formula & space group & method & result \\
\hline
Zr6MnTe2 & P-62m & DFT-r2SCAN & worst-axis ρ0λ 55.9 ×10⁻¹⁶ Ω m²; spin polarisation of the current 35 % \\
Al3Ag3Ca & P21/m, no. 11 & DFT-r2SCAN & worst-axis ρ0λ 20.4 ×10⁻¹⁶ Ω m² \\
Rh3SrBAs & Cmcm, no. 63 & DFT-r2SCAN & worst-axis ρ0λ 35.4 ×10⁻¹⁶ Ω m² \\
Pt3Sc2Si2 & Pbam, no. 55 & DFT-r2SCAN & worst-axis ρ0λ 113 ×10⁻¹⁶ Ω m² \\
MoZr3 & P4/mmm, no. 123 & DFT-r2SCAN & worst-axis ρ0λ 12.2 ×10⁻¹⁶ Ω m² \\
AlPt7Ca2P3 & I-4m2, no. 119 & DFT-r2SCAN & worst-axis ρ0λ 189 ×10⁻¹⁶ Ω m² \\
Au2Ag2Ba & I4/mmm, no. 139 & DFT-r2SCAN & worst-axis ρ0λ 21.0 ×10⁻¹⁶ Ω m² \\
Mg5LaGe2 & Immm, no. 71 & DFT-r2SCAN & worst-axis ρ0λ 51.0 ×10⁻¹⁶ Ω m² \\
In2PdMg6 & P-62m, no. 189 & DFT-r2SCAN & worst-axis ρ0λ 15.1 ×10⁻¹⁶ Ω m² \\
Bi2InPd7Te2 & I4/mmm, no. 139 & DFT-r2SCAN & worst-axis ρ0λ 45.2 ×10⁻¹⁶ Ω m² \\
Ni12Sr2Ge7 & P-6, no. 174 & DFT-r2SCAN & worst-axis ρ0λ 35.5 ×10⁻¹⁶ Ω m² \\
Ru6V5Si & P2/m, no. 10 & DFT-r2SCAN & worst-axis ρ0λ 29.7 ×10⁻¹⁶ Ω m² \\
Fe2CaSi3 & Cmcm, no. 63 & DFT-r2SCAN & worst-axis ρ0λ 45.1 ×10⁻¹⁶ Ω m² \\
Sc2CuAl3 & P63/mmc & DFT-r2SCAN & worst-axis ρ0λ 16.2 ×10⁻¹⁶ Ω m² \\
Pd2MgSb & P63/mmc, no. 194 & DFT-r2SCAN & worst-axis ρ0λ 20.8 ×10⁻¹⁶ Ω m² \\
Sn4AuNi & P21/c, no. 14 & DFT-r2SCAN & worst-axis ρ0λ 25.1 ×10⁻¹⁶ Ω m² \\
Ru4VNb3 & P4/mmm, no. 123 & DFT-r2SCAN & worst-axis ρ0λ 17.4 ×10⁻¹⁶ Ω m² \\
Rh3Fe & Cmmm, no. 65 & DFT-r2SCAN & worst-axis ρ0λ 8.90 ×10⁻¹⁶ Ω m² \\
Pd3Rh2Ti4 & C2/m, no. 12 & DFT-r2SCAN & worst-axis ρ0λ 21.7 ×10⁻¹⁶ Ω m²; spin polarisation of the current -16 % \\
In3Sc2Sr & P4/mmm, no. 123 & DFT-r2SCAN & worst-axis ρ0λ 45.8 ×10⁻¹⁶ Ω m² \\
IrMn3 & P4/mmm, no. 123 & DFT-r2SCAN & worst-axis ρ0λ 20.5 ×10⁻¹⁶ Ω m²; spin polarisation of the current -28 % \\
BiIn2Ag9 & P4/mmm, no. 123 & DFT-r2SCAN & worst-axis ρ0λ 16.0 ×10⁻¹⁶ Ω m² \\
NiAs-type NbS & P63/mmc & DFT-r2SCAN & worst-axis ρ0λ 8.52 ×10⁻¹⁶ Ω m² \\
Zn2NiSr & R-3m, no. 166 & DFT-r2SCAN & worst-axis ρ0λ 36.4 ×10⁻¹⁶ Ω m² \\